formula, functional, remark, result
Pnma GeS(001) on P63/mmc InSe(0001), r2SCAN+rVV10, -, work of separation 0.192 J/m²; shortest distance across 3.34 Å; interface dipole 0.0551 eV
film of Ta2AlC(0001) on AlN(0001)A, r2SCAN+rVV10, this method failed a lab check: work of separation, work of separation 4.60 J/m²
film of FeAl3Si2(001) on cubic CuI(100), r2SCAN+rVV10, this method failed a lab check: work of separation, work of separation 1.27 J/m²
P42/mnm IrO2(101) on Cmce Bi2TeO6(110), r2SCAN+rVV10, this method failed a lab check: work of separation, work of separation 1.55 J/m²